First-principles data

the gas-phase ion-pair formation e⁻ + CoCl2(NH2) → CoCl2⁻ + NH2⁺ + e⁻ was studied in PBE0-D3(BJ)//ωB97X-D3(BJ) (remark: not checked against measurements), where its thermochemical threshold Eth(0 K) equals 10.16 eV.
intermetallic LaGa6 (space group #125) (r2SCAN-optimized geometry) was studied in HSE06 + Boltzmann transport with a constant mean free path (remark: the same calculation in r2SCAN missed its lab check; so anisotropic that a polycrystal's value can lie far from the mean), where its weak-field ordinary Hall coefficient at 295 K with the magnetic field along the a axis equals -13.2 ×10⁻¹⁰ m³/C, its weak-field ordinary Hall constant at 295 K for a c-axis field (positive if hole-like) equals -6.58 ×10⁻¹⁰ m³/C and its direction-averaged initial slope dρ_H/dB of the ordinary Hall resistivity at 295 K (negative if electron-like) equals -11.0 ×10⁻¹⁰ m³/C.
Within RPBE//r2SCAN+rVV10, the reaction pyridine → C5H4N* + H* (by C-H scission) on bare molybdenum(110) (1.12 nm² of surface per supercell) (remark: not checked against measurements) is found to have a ΔE, separated reactants → adsorbed products of -1.32 eV.
Within HSE06 hybrid DFT, a vacancy of Si in HfSiO4 (space group I41/amd) (charge -1, spin 1/2, about C1 symmetry) is found to have a total spin population on the Hf atoms of 0.00 electrons, a total spin population on the O atoms of 1.00 electrons and a total spin population on the Si atoms of 0.00 electrons.
Within HISS, an O vacancy with added N near the interface of amorphous Al2O3 on amorphous In3GaZn2O8 (0.4 Å into the amorphous Al2O3 from interface 2) (remark: one site in one model; a nearby site is lower; a lower state of another sort isn't counted; includes a wider rearrangement of the stack; a lower structure may be missing; not checked against measurements) is found to have a binding energy of N relative to a free N atom (positive if bound), charge state +2 before and after binding of 3.01 eV, an E_bind of N (isolated-atom reference, positive = stable against loss of the atom), EF at the amorphous In3GaZn2O8 VBM of 6.62 eV, a nitrogen binding energy (positive when bound, relative to the free atom) for a midgap Fermi level in amorphous In3GaZn2O8 of 3.43 eV and a binding energy with respect to atomic N (positive = exothermic binding) at EF = EC of amorphous In3GaZn2O8 of 5.34 eV.
A surface Ti atom (bonded to 8 Si, and to Cl and Hf of the adsorbate; level with the adsorbate-free surface's top heavy atom; one of 2 alike) beside intact adsorbed HfCl4 on pristine C54 TiSi2(001) (adsorption density 0.64 nm⁻²) was studied in r2SCAN+rVV10 (remark: the thin slab distorts; the surface is metastable, as it has a lower form; partly dissociated, with a bond stretched by over 18%), where its minimum bond distance r_min(Ti–Si) equals 2.56 angstrom, its largest bond length d(Ti–Si) equals 2.91 angstrom, its d(Ti–Cl_ads) equals 2.44 angstrom and its d(Ti–Hf_ads) equals 3.19 angstrom.
Within ωB97M-V//r2SCAN+rVV10, the reaction Si-H* + MoO2Cl2 → Si-(MoO2Cl2·H)* on hydrogen-terminated 4H-SiC(0001) surface with one H bonded to each topmost Si (0.98 nm² of surface per supercell) (remark: r2SCAN+rVV10 missed its lab check on barriers; on the hexagonally stacked one of this polytype's two terraces) is found to have a ΔE‡ (from the adsorbed state) of 1.20 eV and a TS energy relative to separated reactants of 0.85 eV.
Within PBE0-D3(BJ), the gas-phase reaction Ag(NMe2) → Ag + NMe2 (remark: not checked against measurements) is found to have a bond dissociation enthalpy (BDE) at 298 K of 101.5 kJ mol⁻¹ and an entropy of reaction, ΔS_rxn (T = 298 K, P = 1 bar) of 130 J/(mol K).